Computed values

Formula  Space group  Functional  Magnetic moment [μB per atom]
MgNiO2  P4/mmm  r²SCAN+U  0.00
U₃Pt₃Ga₈  Imm2  r2SCAN  0.00